Formula  Symmetry  Case  Method  Remark  Result  lab value
isolated slab with 5 metal-atom layers built from bulk P21/c ZrO2 in the (-111) orientation  -  with 1 HF taken up on each face per 44 Å² cell  r2SCAN+rVV10  not checked against measurements  surface energy σ (mean of both faces, relative to the crystal and free HF at 0 K) 0.60 J/m2; ΔE vs. bulk m-phase (P21/c) and free HF at 0 K 165.8 meV per cation; reaction energy per HF taken up by the bare film (negative if exothermic) -2.116 eV  -
H2PO4⁻-mediated hydrolysis of the Si–O linkage in the SiO2 model compound SiF3-OSi(OH)3 under aqueous conditions  -  3 further explicit waters, etchant at 1 mol/L, a second alternative to the lowest path found, associative path  PBE0-D3(BJ)/SMD//B3LYP-D4  this method missed its lab check; the vibrations don't confirm a saddle  activation free energy at 25 °C (largest rise from the reactants or any earlier minimum) 58.7 kJ mol⁻¹  -
gas-phase reaction LaHCl2 → LaCl2 + H  -  -  a collision-limit estimate on PBE0-D3(BJ)  not checked against measurements  upper bound on log10(k∞/s⁻¹) at 200 °C -14.9; upper bound on log10(k∞/s⁻¹) at 300 °C -9.5; upper bound on log10(k∞/s⁻¹) at 400 °C -5.8  -
bilayer of WSSe (S-W-Se from the bottom) midway between AbA BaB and AbA CbC stacking  -  sites lettered from the bottom, anions in capitals  optB86b-vdW  not checked against measurements; sensitive to the choice of valence shells  stacking energy relative to AbA BaB 22.90 meV per unit cell; interlayer spacing d (between the facing atomic planes) 3.270 Å  -
uncharged aqueous species [VO(H3SiO4)(OH)2]  -  tetrahedral, singlet, ligand bound by 1 O, protonated at O ×3; ligand, in any protonation state: silicate  B3LYP-D4/C-PCM with no outer waters  -  max. harmonic vib. freq. 3811 cm^-1  -
gas-phase reaction Al(N(CH3)2)2(EtCp) → Al(cyclo[C(CHCH3)CHCHCHCH])(N(CH3)2) + HN(CH3)2  -  -  CCSD(T)//PBE0-D3(BJ)  the same calculation in ωB97M-V missed its lab check on main-group barriers; the saddle lies below the separated products  transition-state enthalpy relative to reactants at 298 K, one step 150.7 kJ mol⁻¹  -
single F-for-O substitution in an amorphous oxide with cation composition In:Ga:Zn = 4:1:1  -  at an O site originally bonded to Ga at 2.07 Å, In at 2.18 Å, In at 2.19 Å, In at 2.20 Å  HSE06 (relaxed in HSE06)  a learned potential made the glass; not checked against measurements; one site in one model  E_c − ε(−/+) -1.73 eV  -
diamond cubic Si  Fd-3m  Ir on Si's site  r2SCAN with HSE06 band edges  not converged with the cell's size; spin-orbit coupling matters here, and is left out; less sure for a partly filled d or f shell; a charge may not be stable  ε(−/0) − E_v 1.07 eV; E_c − ε(−/0) 0.07 eV  Si (Fd-3m): defect level below the conduction band = 0.24 eV (for Ir, acceptor, substitutional, DLTS)
gas-phase electron-impact dissociative ionization e + TaF5(C2H4) → TaF5⁺ + C2H4 + 2e  -  -  PBE0-D3(BJ)//ωB97X-D3(BJ)  not checked against measurements  thermochemical reaction threshold ΔE(0 K) 13.67 eV  -
tantalum vacancy defect in the amorphous phase of Ru37Ta37N26  -  mean over sites  PBEsol on r2SCAN geometries  not checked against measurements; a learned potential made the glass; only 2 sites gave a value; sites were chosen for an easy hop of the host's atom  migration barrier for a neighbouring Ta atom jumping into the vacancy 1.55 eV  -
rutile TiO2/SiO2 (001) superlattice  -  2 and 1 cation planes in turn, stress-free, space group P21/c, the ideal rutile cell's axes a ≤ b, single domain at 0 K and fixed strain  DFT (PBEsol)  the same calculation in r2SCAN+rVV10 missed its lab check; undoped rutile TiO2 comes out much too soft  dielectric constant κ normal to the layers, averaged over the field range ±1 MV/cm 52.3; induced dipole moment per unit volume perpendicular to the layers at 1 MV/cm 4.54 μC/cm²; energy stored per unit volume at 1 MV/cm along the layer normal 2.26 J/cm³  -
Pt  Fm-3m, #225  in tension along [110], other stresses relaxed  DFT (r2SCAN)  a lower, probably false magnetic state was set aside  elastic strain energy per atom under a tensile strain of 5% 6.4 meV per atom  -
amorphous In-Ga-Zn oxide (In:Ga:Zn = 2:3:1)  -  Ga atom (bonded to 4 O at 1.80 to 1.88 Å), defect-free, quenched sample 1  LAK on r2SCAN geometries  such values missed their lab check; a learned potential made the glass  C_Q(⁷¹Ga) 18.9 MHz  -
the aqueous equilibrium [Zn(NH3)3(H2O)3]²⁺ + NH3 ⇌ [Zn(NH3)4]²⁺ + 3 H2O  -  -  ωB97M-V/C-PCM//B3LYP-D4 with no outer waters  the same calculation in ωB97M-V/SMD missed its lab check  log stability constant (log₁₀ K) at 25 °C 6.3  -
gas-phase reaction AlEt3(NH3) → AlEt3 + NH3  -  -  ωB97M(2)//PBE0-D3(BJ)  this method missed its lab check  bond strength as the dissociation enthalpy at T = 298 K 98.0 kJ mol⁻¹  -
Sb⁻ production from gas-phase SbCl by electron attachment with Cl atom loss  -  -  ωB97M-V//ωB97X-D3(BJ)  not checked against measurements  thermochemical reaction threshold ΔE(0 K) 2.09 eV  -
H2 adsorbate on the NiSi(111) slab with mixed Ni–Si termination and a pre-existing H adlayer of 5.2 atoms/nm²  -  1.16 nm² cell  rev-vdW-DF2  this method missed its lab check on clean surfaces; the search may have missed a lower arrangement of the layer; it binds differently on the clean surface  change in adsorption energy relative to the clean surface (positive = weaker binding) -0.01 eV  -
InGaZnO4 (amorphous, low density, 4.75 g/cm³)  -  O atom (bonded to 2 In and 1 Ga at 1.85 to 2.17 Å), defect-free, quenched sample 8  LAK on r2SCAN geometries  such values missed their lab check; a learned potential made the glass  ¹⁷O quadrupolar coupling constant C_Q 5.22 MHz  -
bixbyite In2O3  -  substitutional Ni impurity at the In site, on the In site with 6 O neighbours at a mean 2.18 Å, net spin 1 μB at charge 0 and 2 μB at charge -1  hybrid DFT (HSE06)  the host also self-traps holes; from an extrapolated curve; such barriers missed their lab check, and real ones can be far lower  hole capture barrier E_b (classical, CCD, initial charge state q = -1) 0.09 eV  -
interstitial Ta in amorphous Ta36Si14N50  -  relaxed from the largest voids, mean over sites  PBEsol on r2SCAN geometries  the same calculation in r2SCAN missed its lab check; a learned potential made the glass; the glass settled further at some sites; other atoms move most in some hops; single hops understate the barrier to diffusion  minimum single-hop barrier 2.10 eV; formation energy of the saddle-point configuration of the lowest-barrier hop, with μ_Ta = E(bulk Ta) 1.23 eV  -
gas-phase reaction SiMe3(NH2) → SiMe3 + NH2  -  -  a collision-limit estimate on r2SCAN-D4//PBE0-D3(BJ)  not checked against measurements  upper bound on log10(k∞/s⁻¹) at 200 °C -28.8; upper bound on log10(k∞/s⁻¹) at 300 °C -20.6; upper bound on log10(k∞/s⁻¹) at 400 °C -14.9  -
N adsorbed on clean RuAl(110), coverage 8.0 nm⁻²  -  1.00 nm² cell  r2SCAN+rVV10  from a provisional projection; r2SCAN+rVV10's magnetism here may be an artefact; this coverage is unstable against its neighbours, or a lower structure was missed  mean ICOHP in the starting surface of the ruthenium–aluminum back bonds that remain intact, surface Ru subsequently bonded to 2 added N -1.94 eV; avg. ICOHP (Ru–Al back bonds, intact), after modification, surface Ru bound to 2 added N -1.36 eV  -
amorphous In-Ga-Zn oxide (In:Ga:Zn = 1:2:1)  -  O atom (bonded to 2 Ga and 1 Zn; 3.07 Å from the defect) at interstitial H (charge +1; as a hydroxyl; nearest metals Zn at 2.4 Å, Zn at 2.5 Å, Zn at 2.7 Å, Ga at 3.1 Å and Ga at 3.1 Å)  HSE06 on r2SCAN geometries  such values missed their lab check; a learned potential made the glass  ¹⁷O quadrupolar coupling constant C_Q 4.37 MHz  -
isolated P⁰–Ag⁰ atom pair  -  lowest electronic state found, relative to the separate atoms  scalar-relativistic CCSD(T)  not checked against measurements  interaction energy ΔE_int at 1.2 Å 40.66 eV; interaction energy ΔE_int at 1.3 Å 25.67 eV; interaction energy ΔE_int at 1.4 Å 15.97 eV; interaction energy ΔE_int at 1.5 Å 9.843 eV; interaction energy ΔE_int at 1.6 Å 5.650 eV; interaction energy ΔE_int at 1.8 Å 1.062 eV  -
SiO2 on 4H-SiC(0001) and (000-1) (model 4)  -  C atom (bonded to 1 C at 1.64 Å and 3 Si at 1.91 to 1.93 Å; 1.3 Å into the 4H-SiC from the interface at the Si face (0001) of 4H-SiC) in a stack  PBEsol ΔSCF on HSE06 geometries  atoms' shifts narrowly missed their lab check; one small model of the interface  C 1s binding energy shift relative to the average inside the 4H-SiC 0.69 eV; C 1s BE shift excluding final-state screening, referenced to the mean line in the interior of the 4H-SiC 0.59 eV; electronic relaxation contribution to the C 1s BE shift from the average over interior carbon atoms of the 4H-SiC 0.10 eV  -
ZrN  Fm-3m, #225  unsupported (110) film with a thickness of 0.49 nm, made, 3 atomic layers  DFT (r2SCAN)  not checked against measurements; magnetic here, unlike the bulk, perhaps spuriously  energy ΔE above the bulk crystalline phase (T = 0 K) 0.880 eV atom⁻¹; excess energy normalized by the nominal surface area at 0 K 2.85 J/m2  -
bare Co(0001)  -  reaction HfCl4 → HfCl3* + Cl* at a full inhibitor layer of acetylacetone (enol) (bound by Hacac → C5H7O2* + ½ H2; 2.7 per nm²), less one molecule per cell,, 1.47 nm² cell  optB88-vdW//r2SCAN+rVV10  not checked against measurements; from a constrained structure, not a true saddle  TS energy relative to separated reactants -1.57 eV; activation energy from the adsorbed state 0.46 eV; inhibitor-induced shift in transition-state energy (inhibited minus uninhibited surface, each at its best site) 0.19 eV  -
clean TiN(100) surface  -  O atom (in CH3O2S; bonded to S, and to Ti of the surface; one of 2 alike) of reacted MeSO3H (split into CH3O2S (on Ti) and OH (on Ti)), coverage 0.86 per nm²  RPBE ΔSCF on r2SCAN+rVV10 geometries  not checked against measurements; other products may be lower  core-level O 1s binding-energy shift (relative to O bonded to S in gaseous MeSO3H, after adding the adsorbate-free surface's work function) -3.61 eV  -
Mo  Im-3m, #229  in tension along [100], other stresses relaxed  DFT (r2SCAN)  -  min. phonon freq. (12.5% tensile strain, small-supercell q-points, excl. Γ acoustic modes, imaginary if < 0) 1.34 THz  -
bond scission in a free MnI(CO)2 molecule to form MnI(CO) and CO  -  -  ωB97M-V//ωB97X-D3(BJ)  not checked against measurements  bond dissociation energy (BDE) at 0 K 0.65 eV  -
β-Si3N4(0001) with 6.0 NH2 and 6.0 NH per nm²  -  C atom (bonded to H and 2 C) of intact adsorbed hexafluoroacetylacetone (enol), coverage 0.67 per nm²  PBEsol ΔSCF on r2SCAN+rVV10 geometries  its lab check passed, but had no case like this; at best metastable, as a reacted form is lower  carbon 1s ionisation energy referred to the adsorbate-free surface's vacuum level after calibration against a single measured line 287.80 eV  -
Ir  Fm-3m, #225  unsupported (111) film with a thickness of 0.44 nm, made, 2 atomic layers, 300 K, current along [10-1]  PBEsol on rescaled r2SCAN geometries  not checked against measurements  ballistic conductance per unit width for a Fermi level shift of -0.2 eV 13.1 G₀/nm; ballistic conductance per unit width for a Fermi level shift of -0.1 eV 12.5 G₀/nm; ballistic conductance per unit width for a Fermi level shift of +0.1 eV 13.0 G₀/nm; ballistic conductance per unit width for a Fermi level shift of +0.2 eV 12.2 G₀/nm  -